Calculated properties

compound & case & functional & remark & result \\
\hline
reaction SiCl2OC(CH3)(CHC(CH3)(O))* → SiClOC(CH3)(CHC(CH3)(O))* + Cl* on Ni/Si-terminated NiSi(010) (axes b < a < c) & - & harmonic transition-state theory on optB88-vdW//rev-vdW-DF2 & the same calculation in rev-vdW-DF2 missed its lab check on barriers & decadic logarithm of the forward rate coefficient in s⁻¹ at 200 °C 12.2; decadic logarithm of the forward rate coefficient in s⁻¹ at 300 °C 12.2; decadic logarithm of the forward rate coefficient in s⁻¹ at 400 °C 12.3; log10(k_rev/s⁻¹) at 300 °C, per site at unit coverages 6.7 \\
fragmentation of surface-bound SiF3N(CH3)2 into surface-bound N(CH3)2 and SiF3 on the silicon-terminated (10-11) face of MoSi2 in its hexagonal form & - & harmonic transition-state theory on RPBE//rev-vdW-DF2 & the saddle is mainly another motion than the bond's breaking; the reactant is unbound in this method, so this means little & decadic logarithm of the forward rate coefficient in s⁻¹ at 200 °C 2.2; decadic logarithm of the forward rate coefficient in s⁻¹ at 300 °C 3.7; decadic logarithm of the forward rate coefficient in s⁻¹ at 400 °C 4.8 \\
the reaction CFO* → CO* + F* on Ir(111) & - & harmonic transition-state theory on r2SCAN+rVV10//rev-vdW-DF2 & the same calculation in rev-vdW-DF2 missed its lab check on barriers & decadic logarithm of the forward rate coefficient in s⁻¹ at 200 °C 9.6; decadic logarithm of the forward rate coefficient in s⁻¹ at 300 °C 10.3; decadic logarithm of the forward rate coefficient in s⁻¹ at 400 °C 10.8; log10(k_rev/s⁻¹) at 300 °C, per site at unit coverages 3.0 \\
reaction cod* → cyclo[CCH2CH2CHCHCH2CH2CH]* + H* on Ru(0001) & cod: 1,5-cyclooctadiene & harmonic transition-state theory on optB88-vdW//rev-vdW-DF2 & the same calculation in rev-vdW-DF2 missed its lab check on barriers & decadic logarithm of the forward rate coefficient in s⁻¹ at 200 °C 12.0; decadic logarithm of the forward rate coefficient in s⁻¹ at 300 °C 12.2; decadic logarithm of the forward rate coefficient in s⁻¹ at 400 °C 12.4; log10(k_rev/s⁻¹) at 300 °C, per site at unit coverages 8.0; log10 of the probability of reaction per surface impingement from the gas at 300 °C 0.0 \\
cyclo[CH2CH2CH2CH2CH](a) → cyclo[CH2CH2CH2CHCH](a) + H(a) step on a NbSi2(10-12) slab with Si termination & - & harmonic transition-state theory on RPBE//rev-vdW-DF2 & - & decadic logarithm of the forward rate coefficient in s⁻¹ at 200 °C 1.2; decadic logarithm of the forward rate coefficient in s⁻¹ at 300 °C 3.3; decadic logarithm of the forward rate coefficient in s⁻¹ at 400 °C 4.7; log10(k_rev/s⁻¹) at 300 °C, per site at unit coverages 6.0 \\
H atom transfer from adsorbed CH3NH2 to the Si-terminated CoSi2(111) surface, leaving CH3NH* & - & harmonic transition-state theory on r2SCAN+rVV10//rev-vdW-DF2 & the same calculation in rev-vdW-DF2 missed its lab check on barriers & decadic logarithm of the forward rate coefficient in s⁻¹ at 200 °C 4.4; decadic logarithm of the forward rate coefficient in s⁻¹ at 300 °C 5.9; decadic logarithm of the forward rate coefficient in s⁻¹ at 400 °C 7.0; log10(k_rev/s⁻¹) at 300 °C, per site at unit coverages 2.4; log10 of the probability of reaction per surface impingement from the gas at 300 °C -0.1 \\
H atom transfer from adsorbed SiHBr2 to the Si-terminated Mo3Si(110) surface, leaving SiBr2* & - & harmonic transition-state theory on r2SCAN+rVV10//rev-vdW-DF2 & the same calculation in rev-vdW-DF2 missed its lab check on barriers & decadic logarithm of the forward rate coefficient in s⁻¹ at 200 °C 9.4; decadic logarithm of the forward rate coefficient in s⁻¹ at 300 °C 10.1; decadic logarithm of the forward rate coefficient in s⁻¹ at 400 °C 10.6; log10(k_rev/s⁻¹) at 300 °C, per site at unit coverages 11.4 \\
dissociation of adsorbed TiCl into adsorbed Ti and adsorbed Cl on the Si-terminated (111) surface of C54 TiSi2 & - & harmonic transition-state theory on optB88-vdW//rev-vdW-DF2 & the same calculation in rev-vdW-DF2 missed its lab check on barriers & decadic logarithm of the forward rate coefficient in s⁻¹ at 200 °C -1.4; decadic logarithm of the forward rate coefficient in s⁻¹ at 300 °C 1.0; decadic logarithm of the forward rate coefficient in s⁻¹ at 400 °C 2.6; log10(k_rev/s⁻¹) at 300 °C, per site at unit coverages 11.7 \\
H-H bond scission in adsorbed H2 to give 2 H* on Mo(110) precovered by 10.7 O nm⁻² & slab cell with a surface area of 1.12 nm² & harmonic transition-state theory on rev-vdW-DF2 & this method missed its lab check on clean surfaces' barriers; the layer has a lower arrangement that the search missed & decadic logarithm of the forward rate coefficient in s⁻¹ at 200 °C 11.7; decadic logarithm of the forward rate coefficient in s⁻¹ at 300 °C 11.9; decadic logarithm of the forward rate coefficient in s⁻¹ at 400 °C 12.0; decadic logarithm of the reactive sticking coefficient at 300 °C in the absence of blocking by the layer -1.2 \\
dissociation of adsorbed CH2NH2 into adsorbed CH2NH and H on Cu(111) & - & harmonic transition-state theory on RPBE//rev-vdW-DF2 & - & decadic logarithm of the forward rate coefficient in s⁻¹ at 200 °C 7.3; decadic logarithm of the forward rate coefficient in s⁻¹ at 300 °C 8.7; decadic logarithm of the forward rate coefficient in s⁻¹ at 400 °C 9.6; log10(k_rev/s⁻¹) at 300 °C, per site at unit coverages 6.9 \\
F atom transfer from adsorbed SiH3F to the Si-terminated TaSi2(10-12) surface, leaving SiH3* & - & harmonic transition-state theory on RPBE//rev-vdW-DF2 & - & decadic logarithm of the forward rate coefficient in s⁻¹ at 200 °C 7.2; decadic logarithm of the forward rate coefficient in s⁻¹ at 300 °C 8.2; decadic logarithm of the forward rate coefficient in s⁻¹ at 400 °C 8.8; log10(k_rev/s⁻¹) at 300 °C, per site at unit coverages 6.9; log10 of the probability of reaction per surface impingement from the gas at 300 °C -6.1 \\
dissociation of adsorbed CH2NC into adsorbed CHNC and H on Rh(111) & - & harmonic transition-state theory on optB88-vdW//rev-vdW-DF2 & the same calculation in rev-vdW-DF2 missed its lab check on barriers & decadic logarithm of the forward rate coefficient in s⁻¹ at 200 °C 4.3; decadic logarithm of the forward rate coefficient in s⁻¹ at 300 °C 5.6; decadic logarithm of the forward rate coefficient in s⁻¹ at 400 °C 6.6; log10(k_rev/s⁻¹) at 300 °C, per site at unit coverages 8.1 \\
the reaction CH3CH2CH2C* → CH3CH2CHC* + H* on Sc/Si-terminated ScSi(010) (axes c < a < b) & - & harmonic transition-state theory on optB88-vdW//rev-vdW-DF2 & the same calculation in rev-vdW-DF2 missed its lab check on barriers; the program warned about an electronic state & decadic logarithm of the forward rate coefficient in s⁻¹ at 200 °C 7.1; decadic logarithm of the forward rate coefficient in s⁻¹ at 300 °C 8.1; decadic logarithm of the forward rate coefficient in s⁻¹ at 400 °C 8.9; log10(k_rev/s⁻¹) at 300 °C, per site at unit coverages 5.6 \\
the reaction RuCl(CO)* → RuCl* + CO* on Al-terminated RuAl(100) precovered with 5.6 I per nm² & 1.07 nm² cell & harmonic transition-state theory on optB88-vdW//rev-vdW-DF2 & the same calculation in rev-vdW-DF2 missed its lab check on clean surfaces' barriers; the barrier may be too high, as the path starts above the reactants' lowest state; the saddle has no imaginary mode on a rigid slab; the surface itself rearranges & decadic logarithm of the forward rate coefficient in s⁻¹ at 200 °C -6.2; decadic logarithm of the forward rate coefficient in s⁻¹ at 300 °C -2.9; decadic logarithm of the forward rate coefficient in s⁻¹ at 400 °C -0.5 \\
decomposition step of surface-bound cyclic CCCH2CCHCHCHCH to cyclic CCCH2CCCHCHCH plus adsorbed H on Al/Ir-terminated IrAl(110) & - & harmonic transition-state theory on optB88-vdW//rev-vdW-DF2 & the same calculation in rev-vdW-DF2 missed its lab check on barriers & decadic logarithm of the forward rate coefficient in s⁻¹ at 200 °C 5.1; decadic logarithm of the forward rate coefficient in s⁻¹ at 300 °C 6.6; decadic logarithm of the forward rate coefficient in s⁻¹ at 400 °C 7.7; log10(k_rev/s⁻¹) at 300 °C, per site at unit coverages 0.8 \\
cleavage of CH2N(CH2)CHCH* into CH2NCH2* and C2H2* on δ-Ni2Si(100) terminated by Ni (axis convention b < a < c) & - & harmonic transition-state theory on r2SCAN+rVV10//rev-vdW-DF2 & the same calculation in rev-vdW-DF2 missed its lab check on barriers & decadic logarithm of the forward rate coefficient in s⁻¹ at 200 °C 4.0; decadic logarithm of the forward rate coefficient in s⁻¹ at 300 °C 5.8; decadic logarithm of the forward rate coefficient in s⁻¹ at 400 °C 7.0; log10(k_rev/s⁻¹) at 300 °C, per site at unit coverages 3.4 \\
fragmentation Ta(NH2)(HI)(a) → Ta(NH2)(a) + HI(a) on (10-11)-oriented ε-TaN with nitrogen termination & - & harmonic transition-state theory on RPBE//rev-vdW-DF2 & - & decadic logarithm of the forward rate coefficient in s⁻¹ at 200 °C 11.1; decadic logarithm of the forward rate coefficient in s⁻¹ at 300 °C 11.6; decadic logarithm of the forward rate coefficient in s⁻¹ at 400 °C 11.9; log10(k_rev/s⁻¹) at 300 °C, per site at unit coverages 10.9 \\
reaction SiH4* + Cl* → SiH3* + HCl* on Ru/Si-terminated CsCl-type RuSi(110) & - & harmonic transition-state theory on rev-vdW-DF2 & this method missed its lab check on barriers; no saddle was found on the path & lg(kf/s⁻¹) at 200 °C, site-normalised, unit coverages 6.0; lg(kf/s⁻¹) at 300 °C, site-normalised, unit coverages 7.5; lg(kf/s⁻¹) at 400 °C, site-normalised, unit coverages 8.6; log10(k_rev/s⁻¹) at 300 °C, per site at unit coverages 13.1 \\
AlClI(ads) → AlCl(ads) + I(ads) on Al-terminated γ-TiAl(110) & - & harmonic transition-state theory on optB88-vdW//rev-vdW-DF2 & the same calculation in rev-vdW-DF2 missed its lab check on barriers & decadic logarithm of the forward rate coefficient in s⁻¹ at 200 °C 10.4; decadic logarithm of the forward rate coefficient in s⁻¹ at 300 °C 10.8; decadic logarithm of the forward rate coefficient in s⁻¹ at 400 °C 11.0; log10(k_rev/s⁻¹) at 300 °C, per site at unit coverages 11.6 \\
elementary step Ti(NH2)I2* → TiI2* + NH2* on TiN(100) with mixed N/Ti termination & - & harmonic transition-state theory on r2SCAN+rVV10//rev-vdW-DF2 & the same calculation in rev-vdW-DF2 missed its lab check on barriers & decadic logarithm of the forward rate coefficient in s⁻¹ at 200 °C -1.8; decadic logarithm of the forward rate coefficient in s⁻¹ at 300 °C 0.7; decadic logarithm of the forward rate coefficient in s⁻¹ at 400 °C 2.5; log10(k_rev/s⁻¹) at 300 °C, per site at unit coverages 11.2 \\
the reaction Al(CH3)(Cp)* → Al(CH3)* + (Cp)* on Al/Sc-terminated Al3Sc(111) & - & harmonic transition-state theory on r2SCAN+rVV10//rev-vdW-DF2 & the same calculation in rev-vdW-DF2 missed its lab check on barriers & decadic logarithm of the forward rate coefficient in s⁻¹ at 200 °C 11.5; decadic logarithm of the forward rate coefficient in s⁻¹ at 300 °C 11.8; decadic logarithm of the forward rate coefficient in s⁻¹ at 400 °C 12.0; log10(k_rev/s⁻¹) at 300 °C, per site at unit coverages 3.1 \\
Mo(NH3)F6* dissociation to MoF6* + NH3* on β-Mo2N(001) (Mo/N termination) & - & harmonic transition-state theory on optB88-vdW//rev-vdW-DF2 & the same calculation in rev-vdW-DF2 missed its lab check on barriers & decadic logarithm of the forward rate coefficient in s⁻¹ at 200 °C 4.0; decadic logarithm of the forward rate coefficient in s⁻¹ at 300 °C 5.8; decadic logarithm of the forward rate coefficient in s⁻¹ at 400 °C 7.1 \\
dissociation of adsorbed W(C2H4) into W* and C2H4* on W(110) & - & harmonic transition-state theory on optB88-vdW//rev-vdW-DF2 & the same calculation in rev-vdW-DF2 missed its lab check on barriers & decadic logarithm of the forward rate coefficient in s⁻¹ at 200 °C 9.3; decadic logarithm of the forward rate coefficient in s⁻¹ at 300 °C 10.0; decadic logarithm of the forward rate coefficient in s⁻¹ at 400 °C 10.5; log10(k_rev/s⁻¹) at 300 °C, per site at unit coverages 8.6 \\
decomposition SiI3CH2CHCH2* → SiI2CH2CHCH2* + I* over MnP-structured RhSi (011), Si termination, axes b < a < c & - & harmonic transition-state theory on rev-vdW-DF2 & this method missed its lab check on barriers & decadic logarithm of the forward rate coefficient in s⁻¹ at 200 °C 4.4; decadic logarithm of the forward rate coefficient in s⁻¹ at 300 °C 5.9; decadic logarithm of the forward rate coefficient in s⁻¹ at 400 °C 6.9; log10(k_rev/s⁻¹) at 300 °C, per site at unit coverages -8.4; log10 of the probability of reaction per surface impingement from the gas at 300 °C -1.5 \\
Al(Me-amd)(CH3)2* → Al(Me-amd)(CH3)* + CH3* on the Al/Rh-terminated RhAl(110) surface & Me-amd: N,N'-dimethylacetamidinate & harmonic transition-state theory on RPBE//rev-vdW-DF2 & the reactant is unbound in this method, so this means little & decadic logarithm of the forward rate coefficient in s⁻¹ at 200 °C 10.3; decadic logarithm of the forward rate coefficient in s⁻¹ at 300 °C 10.7; decadic logarithm of the forward rate coefficient in s⁻¹ at 400 °C 11.0 \\
the reaction C2H6* → C2H5* + H* on Si/Ti-terminated Ti5Si3(0001) & - & harmonic transition-state theory on optB88-vdW//rev-vdW-DF2 & the same calculation in rev-vdW-DF2 missed its lab check on barriers; the program warned about an electronic state & decadic logarithm of the forward rate coefficient in s⁻¹ at 200 °C 8.8; decadic logarithm of the forward rate coefficient in s⁻¹ at 300 °C 9.3; decadic logarithm of the forward rate coefficient in s⁻¹ at 400 °C 9.7; log10(k_rev/s⁻¹) at 300 °C, per site at unit coverages -5.9; log10 of the probability of reaction per surface impingement from the gas at 300 °C -2.5 \\
splitting of Al(C2H5)2(CH3)* into Al(C2H5)2* and CH3* on the Al3Ta(110) surface with aluminum as the outermost layer & - & harmonic transition-state theory on r2SCAN+rVV10//rev-vdW-DF2 & the same calculation in rev-vdW-DF2 missed its lab check on barriers; no saddle, as the path falls straight to the products & decadic logarithm of the forward rate coefficient in s⁻¹ at 200 °C 11.6; decadic logarithm of the forward rate coefficient in s⁻¹ at 300 °C 12.3; decadic logarithm of the forward rate coefficient in s⁻¹ at 400 °C 12.5; log10(k_rev/s⁻¹) at 300 °C, per site at unit coverages 13.1; log10 of the probability of reaction per surface impingement from the gas at 300 °C 0.0 \\